Simulation summary

Crystal; Symmetry; Case; Theory; Remark; Result
Hf₄N₅; I4/m, tetragonal; -; MACE-MPA-0 (machine-learned potential); -; ΔH_f -1.8 eV atom⁻¹
barium iron tantalate (Ba₂FeTaO₆); Fm-3m, cubic; Ni(Fe), 1 in 4; r2SCAN meta-GGA; not the ground state; computed energy separation between the highest filled and lowest empty states 0.000 eV
Co₈BC₃; C2/m, monoclinic; -; MACE-MPA-0 (machine-learned potential); -; elastic-constant Debye temperature T_D 436.0 K
In₅NP₂Sb₂; R3m, rhombohedral; (11-20) surface, 8.4 Å film; r²SCAN+SOC; doubtful: it includes the strain energy of another functional's geometry; surface energy σ 0.3 J/m^2
ceria (CeO₂); -; Ceᵢ[0], 24-atom cell, O-rich; r2SCAN meta-GGA; -; formation enthalpy 13.2 eV
Y₈GeP₃Te₄; R-3m, rhombohedral; Va(Y)[0] (next to 1 Ge, 2 P and 3 Te), 32-atom cell; DFT-LDA; -; density of states within about 0.4 eV of the Fermi energy 0.285 states/eV per atom
BaSr₃CaZn; I4/mmm, tetragonal; -; PET-OMat-S (machine-learned potential); -; ΔH_f -0.1 eV atom⁻¹
PtCu; I4₁/amd, tetragonal; Va(Pt)[0], 32-atom cell, Pt-rich; MACE-MPA-0 (machine-learned potential); -; formation enthalpy 1.2 eV
Ga2SeS; Pm; -; r²SCAN+D3(BJ); -; "a-axis length 6.344 Å; b-axis length 3.669 Å; c 8.221 Å; density 4.512 g/cc; mean NN distance 2.361 Å; interaxial angle β in the conventional cell 105.5 degrees"
Ti4Fe5Ga; P4/mmm; (101) surface, 11.4 Å film; PET-OMat-S (machine-learned potential); -; surface energy σ 2.6 J/m^2
AgBC₄P₄; P-43m, cubic; -; PBEsol+D3(BJ); doubtful; hole effective mass (harmonic mean over directions) 2.395 m_0
HC2N3; Cmc21; -; HSE06 hybrid DFT; -; computed direct band gap 6.484 eV
SrCr2As2; I4/mmm; neutral H interstitial, 25-atom cell, from the pure elements; PET-OMat-S (machine-learned potential); not the ground state; formation enthalpy 0.2 eV
PtNi5Al6; P4/mmm; -; vdW-DF2; -; density of states within about 0.4 eV of the Fermi energy 0.399 states/eV per atom
Ge3Si2C; I-4m2; neutral Si vacancy, 54-atom cell; r2SCAN meta-GGA; -; density of states within about 0.4 eV of the Fermi energy 0.096 states/eV per atom
Sc₅GeS₄; I4/m, tetragonal; (110) surface, 11.7 Å film; r2SCAN meta-GGA; -; surface energy σ 0.9 J/m^2
Ag₂RhBr₆; P-31m, trigonal; Oᵢ[0], 27-atom cell, from the pure elements; OFR2; doubtful: it includes the strain energy of another functional's geometry; formation enthalpy 0.6 eV
beta-barium orthotitanate; -; Se(Ti), 1 in 4; GGA-PBEsol; -; substitution energy E_sub 7.4 eV
In₅GaAs₃Sb₃; Cm, monoclinic; Gaᵢ[0], 36-atom cell, from the pure elements; r2SCAN meta-GGA; doubtful; formation enthalpy 1.4 eV
L1₂-ordered Pt₃Ag; -; -; AM05; -; density of states within about 0.4 eV of the Fermi energy 0.904 states/eV per atom
RuPt₆Pd; P4/mmm, tetragonal; Va(Pt)[0] (next to 8 Pt and 4 Ru), 32-atom cell; r²SCAN+SOC; -; density of states within about 0.4 eV of the Fermi energy 1.194 states/eV per atom
Ni₂Se₃; R-3c, rhombohedral; Va(Ni)[0], 30-atom cell; HSE06 hybrid DFT; -; density of states within about 0.4 eV of the Fermi energy 0.431 states/eV per atom
Mo₃VSe₇Te; Cm, monoclinic; nanosheet, 1 layer; r²SCAN+D3(BJ); -; "mean NN distance 2.515 Å; out-of-plane distance between the outermost atoms 3.521 Å; a-axis length 6.674 Å; b-axis length 11.56 Å"
cobalt diselenide (CoSe₂); -; (100)-oriented film, about 9 Å thick; HSE06 hybrid DFT; -; work function 5.4 eV